Simulation summary

Compound & Space group & System & Method & Remark & Result & experiment \\
\hline
Ca$_2$AuAs & Fm$\bar{3}$m, No. 225 & - & GGA-PBE & without LO-TO splitting & highest phonon wavenumber at q = 0 (without LO–TO splitting) 190 cm^-1 & - \\
K$_5$NaS$_3$ & P$\bar{6}$2m, No. 189 & - & GGA-PBE & doubtful & reciprocal of the direction-averaged inverse hole effective mass 0.919 m₀ & - \\
ordered WSe$_{0.5}$Te$_{1.5}$ & P$\bar{6}$m2, No. 187 & P3m1 ordered phase, 0% dissimilar pairs & rev-vdW-DF2 & - & electron effective mass m* 0.45 m₀ & - \\
Cu$_2$PdSn & P2$_1$/m, No. 11 & - & PET-OMAD-S (machine-learned potential) & - & volume per atom 14.5 A^3/atom & - \\
InBSb$_2$ & P$\bar{4}$m2, No. 115 & - & GGA-PBEsol & - & softest optical mode frequency at q = 0 (negative if unstable) 37.71 cm^-1 & - \\
SnMoS$_2$Se$_2$ & P3m1, No. 156 & - & PBE+D3(BJ) & - & volume per atom 20.8 A^3/atom & - \\
La$_2$TiBiO$_6$ & R3, No. 146 & - & GGA-PBE & doubtful: it includes the strain energy of another functional's geometry & ΔH$_f$ -2.63 eV per atom & - \\
hcp aluminum & P6$_3$/mmc, No. 194 & hexagonal close-packed starting structure & MACE-MPA-0 (machine-learned potential) & - & bulk modulus K 77 GPa & Al (Fm-3m): bulk modulus 72 GPa (298 K) \\
ordered Sn$_{0.25}$Ge$_{0.75}$Se & Pm, No. 6 & - & GGA-PBEsol & - & energy per atom referenced to the Cm atomic arrangement -0.189 meV atom⁻¹ & - \\
WSTe & - & 2D form, biaxial in-plane strain ε = -1% & PBE0@PBE & - & computed minimum direct band gap 2.818 eV & - \\
fluorite-type PtSn$_2$ & - & - & GGA-PBE & - & ΔH$_f$ -0.45 eV per atom & - \\
ordered Sn$_{0.25}$Si$_{0.25}$Ge$_{0.5}$ & C2/m, No. 12 & +2% (001) biaxial strain, out-of-plane dimension fixed & GGA-PBE & - & strain energy 8.138 meV atom⁻¹; average in-plane normal stress (+ tensile, − compressive) 2.491 GPa & - \\